Computed values

PBEsol on HSE06 geometries gives a Ga vacancy with added 2 H (charge +1; 2.1 Å into the amorphous InGaZnO4 from the interface; nearest its centre are H at 1.0 Å, H at 1.2 Å and O at 1.7 Å) in a stack of all-amorphous SiO2-on-InGaZnO4 stack (remark: atoms' shifts narrowly missed their lab check; one small model of the interface; includes a wider rearrangement of the stack; an unsure alignment; atoms move off their sites) a defect-induced initial-state In 3d core-level shift for one atom 2.8 Å from the defect center of 0.21 eV, a defect-induced initial-state Zn 2p core-level shift for one atom 2.8 Å from the defect center of 0.59 eV, an initial-state O 1s core-level shift (CLS) in binding energy due to the defect for a single atom at 3.2 Å from its centre (lower in value of 2 inequivalent sites there) of 0.01 eV, a defect-induced O 1s XPS binding energy shift in the initial-state approximation for the one atom of the higher-valued of 2 types located 3.2 Å from the center of the defect of 1.04 eV, a defect-induced initial-state Ga 2p core-level shift for one atom 3.3 Å from the defect center of 0.16 eV and a defect-induced initial-state O 1s core-level shift for one atom 3.5 Å from the defect center of 2.06 eV.